Task: estimate the r2SCAN meta-GGA result for Cu$_{3}$SbSe$_{4}$ (I$\bar{4}$2m, tetragonal).
Answer: density of states within about 0.2 eV of the Fermi energy 0.253 states/eV per atom

Task: estimate the RPBE result for NbW$_{2}$GeSi$_{5}$ (I4mm, tetragonal).
Answer: density of states within about 0.2 eV of the Fermi energy 0.214 states/eV per atom

Q: What does GGA-PBE give for PbCdLi$_{2}$ (Fm$\bar{3}$m, cubic)?
A: The density of states within about 0.2 eV of the Fermi energy is 0.324 states/eV per atom, the Fermi velocity averaged over the Fermi surface is 10.58 10⁵ m/s, the G$_{H}$ is 15.31 GPa, the aggregate Young's modulus Y (VRH) is 39.42 GPa, the elastic tensor component C$_{11}$ is 38.58 GPa and the elastic tensor component C$_{12}$ is 26.96 GPa.

Task: estimate the rSCAN result for L12 Al$_{3}$Lu (lattice fixed to that of LuGa$_{3}$) (remark: doubtful).
Answer: density of states within about 0.2 eV of the Fermi energy 0.299 states/eV per atom

Q: What does vdW-DF-C09 give for WHfS2Te2 (P-6m2)?
A: The density of states within about 0.2 eV of the Fermi energy is 0.461 states/eV per atom.

Task: estimate the GGA-PBE result for FeMnTi$_{2}$ (P4/mmm, tetragonal) ((001)-plane biaxial strain: +0.75%).
Answer: density of states within about 0.2 eV of the Fermi energy 0.623 states/eV per atom, Fermi velocity averaged over the Fermi surface 3.914 10⁵ m/s, electron spin polarization in an energy window around E$_{F}$ -47.09 %, largest on-site spin moment 0.763 μ_B, strain energy 1.756 meV atom⁻¹ and mean in-plane stress (negative in compression) 2.843 GPa

Task: estimate the GGA-PBE result for a sheet of HfSeTe (on the lattice of WSeTe).
Answer: density of states within about 0.2 eV of the Fermi energy 0.923 states/eV per atom

Task: estimate the DFT-LDA result for Cu2HfVO4 (P4/mmm) (on the lattice of Li2HfVO4).
Answer: density of states within about 0.2 eV of the Fermi energy 0.337 states/eV per atom, electron spin polarization in an energy window around E$_{F}$ 49.76 % and largest on-site spin moment 1.856 μ_B